First-principles data

glassy Hf0.57Si0.24Mg0.19O1.81; r2SCAN+rVV10 (remark: a learned potential made the glass); mean Born charge of Hf: 4.84 e; mean Born charge of Mg: 2.18 e; mean Born charge of O: -2.20 e; mean Born charge of Si: 3.42 e